First-principles data

According to r2SCAN+rVV10, the coincidence interface of Si-terminated NiSi2(111) with Ta-terminated WC-type TaN(0001) (coincidence-site match of 7:12 surface cells, θ = 10.9°, TaN strain -1%, -1%) (remark: not checked against measurements; an idealized interface) has a cleavage work within the NiSi2 film or substrate, leaving its interfacial layer attached of 2.60 J/m2.
According to PBEsol, the coincidence interface of Si-terminated NiSi2(111) with N-terminated TiN(111) (matched at 7:12 surface cells, rotated by 10.9°, TiN strained by -2.8% and -2.8%) (remark: not checked against measurements; an idealized interface; a lower structure may exist) has a cleavage work within the NiSi2 film or substrate, leaving its interfacial layer attached of 2.59 J/m2.